DFT results

| Formula | Space group | Case | Method | Remark | Result |
|---|---|---|---|---|---|
| gaseous Te(SiMe3)2 | - | - | PBE0-D3(BJ) | - | coordination bond length Te-Si, central atom to ligand 2.511 Å; q_IAO of the central Te -0.29 e; net atomic charge of the central tellurium atom by Bader partitioning -1.01 e |
| trigonal NiCuSb₂ | P-3m1, trigonal | - | TASK | not checked against measurements | SF, summed over both spins 25.9 Å⁻²; vF (Fermi-surface average) 9.66 ×10⁵ m/s; electronic density of states at the Fermi energy, N(EF) 0.328 states/(eV atom) |
| the Sc adatom on Sc/Si-terminated CrB-type ScSi(010) | - | ideal cut, lowest-energy termination | PBEsol + transition-state theory with r2SCAN vibrations | the same calculation in r2SCAN missed its lab check on pure metals' adatoms; uses lower magnetic states in which it wasn't relaxed | log10 of the defect diffusion coefficient in cm²/s at 300 °C perpendicular to [001] -7.6; log₁₀ δD (surface mass transport, cm³/s, 100 °C, across [001], stoichiometric) -55.9; log₁₀ δD (surface mass transport, cm³/s, 300 °C, across [001], stoichiometric) -39.6; log₁₀ δD (surface mass transport, cm³/s, 400 °C, across [001], stoichiometric) -35.1 |
| electron-impact ion-pair formation from gas-phase InH(NH₃) giving In(NH₃)⁺ and H⁻ | - | - | ωB97M-V//ωB97X-D3(BJ) | not checked against measurements | minimum energy thermochemically required for the reaction at 0 K 6.75 eV |
| clean W(110) surface | - | reaction Hf(OtBu)4 → Hf(OtBu)3* + OtBu* (Hf(OtBu)4 = tetrakis(tert-butoxo)hafnium), cell footprint 1.48 nm², gas pressure set to 10 Pa | transition-state theory on r2SCAN+rVV10 | this method missed its lab check on sticking probabilities; crowded by its periodic images; with estimated vibrations | log10(ν / s⁻¹) of the reaction out of the adsorbed state at 250 °C 13.3; log10 of the first-order rate constant for reaction of the adsorbed species, in s⁻¹, at 250 °C 8.6 |
| clean Mo(110) surface | - | bis(cyclopentadienyl)dihydridomolybdenum adsorbed on a full inhibitor layer of bis(dimethylamino)dimethylsilane (bound by SiMe2(NMe2)2 → SiC6H17N2* + ½ H2; 2.0 per nm²), less one molecule per cell,, cell footprint 1.54 nm² | r2SCAN+rVV10 | not checked against measurements | molecular adsorption energy, E(surface + molecule) − E(surface) − E(molecule) -2.19 eV |
| CH₃F adsorbate on dimerized Si₀.₅Ge₀.₅(100), 2×1 reconstruction, every dimer atom carrying exactly one H | - | molecular adsorbate, areal density 0.82 nm⁻² | rev-vdW-DF2//r2SCAN+rVV10 | not checked against measurements; one random arrangement of the alloy | ΔE_ads (negative means binding) -0.22 eV |
| gas-phase dissociative electron attachment e⁻ + MoMe → Mo⁻ + CH3 | - | - | r2SCAN-D4//ωB97X-D3(BJ) | not checked against measurements | minimum energy thermochemically required for the reaction at 0 K 1.62 eV |
| Si2N2O | Cmc21 | vacancy of N, net spin 0 μB at charge +1 and 1 μB at charge 0 | HSE06 | the same atoms are lower as another defect; such barriers missed their lab check, and real ones can be far lower | activation barrier for capture of an electron at charge +1, Marcus model 0.86 eV; classical hole capture barrier at charge 0 from the configuration coordinate diagram 0.76 eV; activation barrier for capture of a hole at charge 0, Marcus model 0.45 eV |
| an adlayer of OH on Al-terminated θ-CuAl2(001) | - | 1.46 nm² cell | optB88-vdW//rev-vdW-DF2 | not checked against measurements | E_f per adsorbate at 0.7 nm⁻² (average, referenced to H₂O(g) and H₂(g)) -1.57 eV |
| tetragonal molybdenum disilicide (MoSi₂) | I4/mmm, tetragonal | Ta diffusion by exchange with a vacancy, substitutional on the Mo site, paired with a Mo vacancy, chemical potentials limited by the elemental phases or spontaneous vacancy formation, competing compounds neglected | optB86b-vdW on r2SCAN geometries | the same calculation in r2SCAN missed its lab check; may not be converged with the cell's size; a structure wasn't relaxed in its final electronic state; an upper bound; diffusion in real samples may be far faster | diffusion activation energy at the equilibrium vacancy concentration under Mo-rich conditions 9.59 eV; diffusion activation energy at the equilibrium vacancy concentration under Si-rich conditions 8.21 eV |
| bare monoclinic HfO2(001) | - | ordered monolayer of the carboxylic acid C3H6O2 (R-COOH → RCOO* + H*, R = ethyl, H* on a surface anion), 3.79 molecules per nm², 1 per cell | rev-vdW-DF2 | not checked against measurements; includes a rearrangement of the surface | energy of reaction per attached molecule starting from the unfunctionalised substrate and the gas (negative if downhill) -2.48 eV; area-normalized reaction energy with respect to the uncoated substrate and the vapor (negative values favorable) -9.4 eV/nm² |
| the gas-phase dissociation SiPh(OMe)⁻ → SiPh⁻ + OCH3 | - | - | ωB97M-V//ωB97X-D3(BJ) | not checked against measurements | dissociation energy D_0 4.03 eV |
| cubic gold (Au) | Fm-3m, cubic | (111) cleavage through a layer of substitutional Sn on Au sites, Γ_Sn = 3.39 nm⁻² (1 per 4 primitive 2D cells), cell charge q = 0, cleaved between atomic planes spaced by 2.38 Å | RPBE on rescaled r2SCAN geometries | the same calculation in r2SCAN missed its lab check | E_seg per Sn atom (bulk → relaxed cleavage surface, negative values weaken cohesion) -0.55 eV; relative change in relaxed W_sep vs. the pure crystal -27.0 % |
| cubic ScNi | Pm-3m, cubic | DFT-r2SCAN optimised crystal structure | r2SCAN + Boltzmann transport with a constant mean free path | not checked against measurements | transverse ordinary magnetoresistance Δρ/ρ0 (three-axis mean, B × mean free path = 100 T·nm) 0.44 %; transverse ordinary magnetoresistance Δρ/ρ0 (three-axis mean, B × mean free path = 1000 T·nm) 13 %; longitudinal orbital magnetoresistance Δρ/ρ at Bℓ = 100 T nm, averaged over three axes 0.32 %; longitudinal orbital magnetoresistance Δρ/ρ at Bℓ = 1000 T nm, averaged over three axes 8.5 % |
| AlCpCl adsorbed on Al-terminated Al3Ti(110) | - | - | rev-vdW-DF2 | this method missed its lab check | formation energy relative to Al(s), CH₄(g), HCl(g) and H₂(g) 3.08 eV |
| InGaZnO₄ in the amorphous state | - | O atom (bonded to 1 In, 1 Ga and 1 Zn; 3.15 Å from the defect) at an O vacancy holding one H (charge +1; as H on metal; the missing O was bonded to 2 In and 2 Zn; nearest metals Zn at 1.9 Å, In at 2.0 Å, In at 2.4 Å, Zn at 2.5 Å and Zn at 3.8 Å) | LAK on r2SCAN geometries | such values missed their lab check; a learned potential made the glass | ¹⁷O C_Q 4.65 MHz |
| a-In–Ga–Zn–O with cation ratio In:Ga:Zn = 1:1:2 | - | Zn atom (neighbours O at 1.88, 1.93 and 2.26 Å; H at 1.67 and 1.69 Å; nearest metal Ga at 2.78 Å; 1.67 Å from the defect) at an O vacancy holding two H (charge +1; as two H on metals; the missing O was bonded to 1 In and 3 Zn; nearest metals Zn at 1.8 Å, Zn at 2.1 Å, In at 2.1 Å, Zn at 2.6 Å and Zn at 3.5 Å) | HSE06 on r2SCAN geometries | a learned potential made the glass; this form is never the stable one in HSE06 | atomic s spin population ρs in the PAW sphere -0.017 electrons; np↑ − np↓ within the atomic PAW sphere -0.011 electrons; d contribution to the atomic spin moment inside the PAW sphere 0.102 electrons |
| the aqueous reaction CH3C(O)OOH + Ge(GeH3)4 → CH3COOH + Ge(GeH3)3(OGeH3) | - | undissociated molecules at 1 mol/L in pure water, no explicit solvent | ωB97M-V/C-PCM//B3LYP-D4 | checked against only a few measurements | reaction Gibbs energy ΔrG at 25 °C -323.9 kJ mol⁻¹ |
| a-In–Ga–Zn–O with cation ratio In:Ga:Zn = 3:1:2 | - | O atom (bonded to 1 In, 1 Ga and 1 Zn; to 3 In without the defect; 3.93 Å from the defect) at interstitial H (charge -1; as a hydroxyl; nearest metals Zn at 2.2 Å, In at 2.5 Å, In at 2.7 Å, Ga at 3.3 Å and Ga at 3.3 Å) | LAK on r2SCAN geometries | such values missed their lab check; a learned potential made the glass; the structure isn't a minimum in HSE06; it may ionize in a larger cell; metals trap two of the electrons, and in HSE06 such forms are almost never as stable as charge +1; includes a lasting rearrangement of the glass | ¹⁷O C_Q 4.83 MHz |
| half-Heusler MgPtSb | F-43m | r2SCAN structure | HSE06 + Boltzmann transport with a constant mean free path | the same calculation in r2SCAN missed its lab check | apparent carrier conc. n_Hall at 295 K (from magnitude of avg. RH) 2.57 ×10²² cm⁻³; Hall mobility at 295 K divided by the mean free path in nm 2.12 cm²/Vs |
| 4H-carborundum | - | erbium at the carbon position, 4H polytype, quasi-cubic (k) C site, charge +3, Er relaxed off the site, like an interstitial beside a vacancy, no free-carrier scattering, 1e20 defects/cm³, averaged over directions | r2SCAN + T-matrix and Boltzmann transport | this method missed its lab check on dopants that give free carriers | κ_lat at 300 K with the defects modeled as pure mass disorder 138 W/(m K) |
| Cu | Fm-3m | under a constant hydrostatic tension of 2 GPa, in tension along [100], other stresses relaxed, stress and strain counted from the hydrostatic state | r2SCAN | - | spacing of the Cu-Cu neighbours stretched most by the load at 0% strain in tension 2.537 Å; spacing of the Cu-Cu neighbours stretched most by the load at 1% strain in tension 2.545 Å; spacing of the Cu-Cu neighbours stretched most by the load at 2.5% strain in tension 2.557 Å; spacing of the Cu-Cu neighbours stretched most by the load at 5% strain in tension 2.579 Å; spacing of the Cu-Cu neighbours stretched most by the load at 7.5% strain in tension 2.603 Å; spacing of the Cu-Cu neighbours stretched most by the load at 10% strain in tension 2.629 Å |
| neutral Ne atom interacting with a neutral Pd atom in vacuum | - | lowest electronic state found, relative to the separated-atom limit | scalar-relativistic Hartree-Fock | not checked against measurements | energy relative to the separated atoms at R = 0.5 Å 909.5 eV; energy relative to the separated atoms at R = 0.6 Å 501.8 eV; energy relative to the separated atoms at R = 0.7 Å 295.9 eV; energy relative to the separated atoms at R = 0.8 Å 183.2 eV; energy relative to the separated atoms at R = 0.9 Å 116.2 eV; energy relative to the separated atoms at R = 1 Å 74.26 eV |
| CH₂CH₂CH₂CH₂CH₂CH₂CHCH ring adsorbed on Rh(211) | - | - | r2SCAN+rVV10//rev-vdW-DF2 | the same calculation in rev-vdW-DF2 missed its lab check on binding energies; the slab's lower magnetic state isn't used | Gibbs free energy change on adsorption (harmonic) at 200 °C and 10 Pa -1.10 eV; Gibbs free energy change on adsorption (harmonic) at 300 °C and 10 Pa -0.82 eV; Gibbs free energy change on adsorption (harmonic) at 400 °C and 10 Pa -0.55 eV |
| gaseous Mo(CO)4(PF3) | - | name: tetracarbonyl(trifluorophosphine)molybdenum | ωB97M-V//ωB97X-D3(BJ) | - | Mo 4d character of the orbital vacated on vertical ionization 68 %; O 2p character of the orbital vacated on vertical ionization 19 %; C 2p character of the orbital vacated on vertical ionization 11 %; root-mean-square radius of the orbital emptied on vertical ionisation 1.8 Å |
| Heusler Pd₂ZrAl | - | DFT-r2SCAN optimised crystal structure | r2SCAN + spin-orbit coupling + Boltzmann transport with a constant relaxation time | the same calculation in r2SCAN missed its lab check on Hall coefficients for a constant mean free path; the lattice has imaginary phonons at 295 K in one or more functionals | ordinary low-field Hall coefficient RH at 295 K (negative for electrons) 0.286 ×10⁻¹⁰ m³/C |
| the reaction Ti(N(CH3)2)2(C2H5)Cl* → Ti(N(CH3)2)2(C2H4)Cl* + H* on Al-terminated γ-TiAl(110) | - | - | rev-vdW-DF2 | this method missed its lab check; further bonds break past the saddle | ETS − EIS, with the adsorbed reactant as initial state 0.58 eV |
| Si(100)-(2×1) with H-Si-Si-H surface dimers (one H per dimer atom) | - | reaction Si-H* + SiHCl3 → Si-Cl* + SiH2Cl2, cell footprint 1.18 nm² | r2SCAN+rVV10 | - | dTS(Si–Cl) of the bond formed in the reaction 2.58 Å; dTS(Si–H) of the bond formed in the reaction 1.59 Å; Si–H separation at the saddle point for the bond that breaks 1.69 Å; Si–Cl separation at the saddle point for the bond that breaks 2.36 Å; lower bound on the imaginary frequency of the transition state 177 cm-1; ZPE contribution to the energy of the transition state measured from the separated reactants 0.00 eV |
| COH adsorbed on Si-terminated CoSi2(111) | - | - | rev-vdW-DF2 | this method missed its lab check | formation energy relative to CH₄(g), H₂O(g) and H₂(g) 2.23 eV |
| rutile TiO₂ | - | (001)-oriented film, pseudomorphic on RuO₂, P42/mnm symmetry, axes of the ideal rutile cell with a ≤ b | LDA | the same calculation in r2SCAN+rVV10 missed its lab check; r2SCAN+rVV10 missed a lab check of how strain shifts anatase's soft mode; undoped rutile TiO2 comes out much too soft | frequency of the soft mode polarized along a 151 cm-1; polar soft-mode frequency ωSM along b 151 cm-1; soft-mode frequency ωs in the c direction 159 cm-1; soft-mode dielectric strength normalised to the sum over all polar phonons (E ∥ a) 0.94; fractional soft-mode contribution to ε_ion along b 0.94; fractional soft-mode contribution to ε_ion along c 1 |
| tetragonal CaPd₂P₂ | I4/mmm, tetragonal | DFT-r2SCAN optimised crystal structure | r2SCAN | - | resistivity–mean free path product for transport along a, constant-λ approximation 16.2 ×10⁻¹⁶ Ω m²; ρλ along the c axis at constant λ 9.63 ×10⁻¹⁶ Ω m²; ρ0λ from the directionally averaged conductivity in the constant-mean-free-path approximation 13.2 ×10⁻¹⁶ Ω m² |